First-principles data

α-quartz SiO2(10-10) with 7.6 vicinal silanols per nm², reaction O-H* + SiMe3(NMe2) → O-SiMe3* + HNMe2 (first ligand exchange), cell cross-section 1.31 nm² parallel to the surface
functional: r2SCAN+rVV10
remark: this method missed its lab check on barriers; a barrierless path may exist; a higher saddle may lie on the way; a lower path may exist; the saddle covers only a later part of the step
E_a (relative to the path's starting point): 0.93 eV
E_TS − E(separated reactants): -0.11 eV

a-InGaZnO₄ at a low density of 5.24 g/cm³, Zn atom (bonded to 4 O; 2.57 Å from the defect) at interstitial H (charge +1; as a hydroxyl; nearest metals Zn at 2.6 Å, Zn at 2.6 Å, In at 2.8 Å, In at 2.9 Å and Ga at 3.2 Å)
functional: LAK on r2SCAN geometries
remark: such values missed their lab check; a learned potential made the glass
⁶⁷Zn NMR quadrupolar coupling parameter C_Q: 18.6 MHz

the gas-phase dissociative ionization e⁻ + ZrCl2(OtBu) → ZrCl2⁺ + OtBu + 2 e⁻
functional: r2SCAN-D4//ωB97X-D3(BJ)
remark: not checked against measurements
thermochemical threshold E_th(0 K): 12.45 eV

gaseous RuBr2(CO)4, name: dibromotetracarbonylruthenium
functional: ωB97X-D3(BJ)
distance from central Ru to ligand Br: 2.516 Å
smallest ruthenium–carbon internuclear separation (central atom to ligand): 1.919 Å
longest Ru(center)–C(ligand) distance: 1.976 Å
∠Br–Ru–Br: 92 deg
smallest ∠(Br–Ru–C): 85 deg
largest angle subtended at Ru by Br and C: 178 deg

(110) surface of molybdenum with a 2×1 superstructure of oxygen in threefold hollows at half-monolayer coverage, surface Mo atom (bonded to 2 O, H and 10 Mo; 1.1 Å below the adsorbate-free surface's top heavy atom; one of 3 alike) beside reacted trisilylamine (split into H6NSi3 (on Mo and O) and 3 × H (on Mo)), 0.89 nm⁻² coverage
functional: r2SCAN on r2SCAN+rVV10 geometries
remark: other products may be lower
ground-state q_Bader(Mo): 0.76 e
final-state Bader charge of Mo, including the core-hole charge: 0.29 e
spread of initial-state Mo 3d5/2 binding-energy shifts over like sites (maximum minus minimum): 0.12 eV

PdSe₂Tl₂ (Pbam), at the r2SCAN equilibrium geometry, lattice constants ordered c < a < b
functional: PBEsol + Boltzmann transport with a constant mean free path
remark: the same calculation in r2SCAN missed its lab check; without dispersion, so weakly bound layers or chains may lie too far apart; it has a gap, or nearly one, in some functional, so may be no metal; so anisotropic that a polycrystal's value can lie far from the mean
initial slope dρ_H/dB of the ordinary Hall resistivity for B ∥ a at 295 K (negative if electron-like): -48.3 ×10⁻¹⁰ m³/C
ordinary R_H (B ∥ b, B → 0, 295 K): -177 ×10⁻¹⁰ m³/C
R_H (ordinary, B → 0, B ∥ c, T = 295 K, negative if electron-like): -42.4 ×10⁻¹⁰ m³/C
ordinary Hall coefficient R_0 in the weak-field limit at 295 K, averaged over directions (negative for electron-like carriers): -89.2 ×10⁻¹⁰ m³/C

an isolated pair of neutral Ba and Au atoms, lowest electronic state found, relative to the separate atoms
functional: scalar-relativistic r2SCAN
remark: not checked against measurements
interaction potential at an internuclear distance of 0.9 Å: 563.0 eV
interaction potential at an internuclear distance of 1 Å: 351.9 eV
interaction potential at an internuclear distance of 1.1 Å: 221.5 eV
interaction potential at an internuclear distance of 1.2 Å: 140.9 eV
interaction potential at an internuclear distance of 1.3 Å: 90.43 eV
interaction potential at an internuclear distance of 1.4 Å: 58.28 eV

bare Ru(0001), RuO4 adsorbed on a full inhibitor layer of acetic acid (bound by AcOH → C2H3O2* + ½ H2; 7.6 per nm²), 1.57 nm² cell
functional: r2SCAN+rVV10
remark: not checked against measurements; the adsorbed precursor is ionized, so this holds only at about one per cell
adsorption energy of the intact molecule, negative when bound: -1.15 eV